Ni4SiGe3 [Pmn21], +3% uniaxial strain along [001]
functional: LDA
density of electronic states g(E) within roughly 0.4 eV on either side of the Fermi level: 0.309 states/eV per atom
strain energy per atom: 4.921 meV atom⁻¹

hexagonal V<sub>6</sub>As<sub>5</sub>P [P-62m, #189], at 6 GPa
functional: GGA-PBEsol
density of electronic states g(E) within roughly 0.4 eV on either side of the Fermi level: 0.637 states/eV per atom

NiPtAg2Cu4 [P4/mmm], +1.2% biaxial strain in the (001) plane
functional: r²SCAN
density of electronic states g(E) within roughly 0.4 eV on either side of the Fermi level: 0.404 states/eV per atom

monoclinic HfZr<sub>2</sub>N<sub>3</sub> [C2/m, #12], -3% uniaxial strain along [001]
functional: TPSS
density of electronic states g(E) within roughly 0.4 eV on either side of the Fermi level: 0.312 states/eV per atom

trigonal Mo<sub>3</sub>NbS<sub>4</sub>Se<sub>4</sub> [P3m1, #156]
functional: r²SCAN
remark: doubtful
density of electronic states g(E) within roughly 0.4 eV on either side of the Fermi level: 0.204 states/eV per atom

thiospinel CuIr2S4 [Fd-3m]
functional: LDA
remark: doubtful
density of electronic states g(E) within roughly 0.4 eV on either side of the Fermi level: 0.458 states/eV per atom

Cd8S3Se3Te2 [P4mm]
functional: revTPSS
density of electronic states g(E) within roughly 0.4 eV on either side of the Fermi level: 0.142 states/eV per atom

Hf3Ni2Si3 [Cmcm], +2.4% biaxial strain in the (100) plane
functional: GGA-PBEsol
density of electronic states g(E) within roughly 0.4 eV on either side of the Fermi level: 0.498 states/eV per atom
strain energy per atom: 15.13 meV atom⁻¹
mean in-plane normal stress in the tension-positive convention: 6.676 GPa

orthorhombic LuCu<sub>6</sub>Al<sub>6</sub> [Immm, #71]
functional: WC
density of electronic states g(E) within roughly 0.4 eV on either side of the Fermi level: 0.280 states/eV per atom

RuTiV2O8 [Imm2], on the lattice of HfTiV2O8
functional: LDA
density of electronic states g(E) within roughly 0.4 eV on either side of the Fermi level: 0.349 states/eV per atom

δ-molybdenum mononitride [P6<sub>3</sub>mc, #186], +0.75% biaxial strain in the (0001) plane
functional: LDA
density of electronic states g(E) within roughly 0.4 eV on either side of the Fermi level: 0.389 states/eV per atom
strain energy per atom: 2.205 meV atom⁻¹
mean in-plane normal stress in the tension-positive convention: 4.919 GPa

trigonal SnZr<sub>2</sub>WTe<sub>8</sub> [P3m1, #156]
functional: r²SCAN
density of electronic states g(E) within roughly 0.4 eV on either side of the Fermi level: 0.454 states/eV per atom

hexagonal CaMg<sub>4</sub>Y [P-6m2, #187], +1.6% biaxial strain in the (0001) plane, other dimensions held
functional: GGA-PBEsol
density of electronic states g(E) within roughly 0.4 eV on either side of the Fermi level: 0.848 states/eV per atom
strain energy per atom: 3.584 meV atom⁻¹
mean in-plane normal stress in the tension-positive convention: 1.359 GPa

monoclinic VTaNbC<sub>3</sub> [Cm, #8]
functional: r²SCAN
density of electronic states g(E) within roughly 0.4 eV on either side of the Fermi level: 0.418 states/eV per atom
total energy with respect to the C2/m configuration with 67% unlike-atom pairs: 1.238 meV atom⁻¹

simple cubic tin
functional: rev-vdW-DF2
density of electronic states g(E) within roughly 0.4 eV on either side of the Fermi level: 0.591 states/eV per atom

E-phase TiNiSi, -1.5% uniaxial strain along [010]
functional: GGA-PBE
density of electronic states g(E) within roughly 0.4 eV on either side of the Fermi level: 0.548 states/eV per atom
strain energy per atom: 1.830 meV atom⁻¹
applied uniaxial stress (σ > 0 for tension): -2.807 GPa